First-principles data

monoclinic In5 Pt11 (space group P2/m), neutral Pt-on-In antisite (next to 12 Pt), 32-site supercell, μ_Pt at the Pt-rich limit by PET-OMat-S (machine-learned potential) => formation enthalpy 0.47 eV
monoclinic Ba3 Sb3 Y1 (space group C2/c), neutral vacancy on the Sb sublattice (next to 6 Ba and 1 Y), supercell size: 28 atoms, reference: pure elements by PET-MAD-S 1.6 (machine-learned potential) => formation enthalpy 3.60 eV
orthorhombic Hf1 O2 Se2 Zr1 (space group Pmm2), neutral Hf-on-Zr antisite, supercell size: 24 atoms, reference: pure elements by rSCAN (remark: doubtful: it includes the strain energy of another functional's geometry) => formation enthalpy -0.18 eV
trigonal O6 Rh2 Sr1 (space group P$\bar{3}$1m), neutral O self-interstitial, supercell size: 27 atoms, reference: pure elements by DFT (PBEsol) (remark: doubtful) => formation enthalpy 0.59 eV
trigonal Fe1 Ni2 (space group P$\bar{3}$m1), neutral Fe-on-Ni antisite, 27-site supercell, μ_Fe at the Fe-rich limit by r2SCAN meta-GGA => formation enthalpy -0.06 eV
Zr6C5O (space group C2/m), neutral Zr vacancy (site 1 of 2), 36-atom cell, from the pure elements by DFT (PBEsol) => formation enthalpy 7.39 eV
tetragonal Al2 Ru3 Ta1 Ti4 (space group P4mm), neutral vacancy on the Al sublattice (next to 4 Al, 2 Ru and 8 Ti), supercell size: 40 atoms, reference: pure elements by DFT (PBEsol) => formation enthalpy 1.89 eV
orthorhombic ordered Ge$_{0.75}$Si$_{0.25}$ (space group Cmcm), neutral interstitial Cu, 32-site supercell, μ_Ge at the Ge-rich limit by r2SCAN meta-GGA => formation enthalpy 1.95 eV
orthorhombic Nb1 O8 Ru2 W1 (space group Pmmm), neutral vacancy on the O sublattice (next to 2 Ru and 1 W), supercell size: 36 atoms, reference: pure elements by DFT-LDA (remark: doubtful: it includes the strain energy of another functional's geometry) => formation enthalpy 4.81 eV
trigonal Br6 Hg1 Rb1 Sc1 (space group P312), neutral interstitial H, supercell size: 27 atoms, reference: pure elements by vdW-DF3-opt1 (remark: doubtful: it includes the strain energy of another functional's geometry) => formation enthalpy 1.26 eV
orthorhombic Co1 Na2 Se2 (space group Ibam), neutral Co-on-Na antisite, supercell size: 30 atoms, reference: pure elements by r2SCAN meta-GGA (remark: not the ground state; doubtful: it includes the strain energy of another functional's geometry) => formation enthalpy 1.56 eV
tetragonal Ni1 Pt14 V1 (space group P4/mmm), neutral vacancy on the Pt sublattice (site 4 of 5), supercell size: 32 atoms, reference: pure elements by r2SCAN+rVV10 (remark: doubtful: it includes the strain energy of another functional's geometry) => formation enthalpy 1.34 eV